Simulation summary

* MoTa2 [P-3m1, #164]: SevenNet-l3i5 (machine-learned potential) C44 40.47 GPa, VRH Poisson's ratio 0.409, longitudinal wave speed cL in a polycrystal 4.355 km/s, transverse acoustic velocity vT in polycrystalline form 1.712 km/s, Debye temperature from elastic wave velocities 223.1 K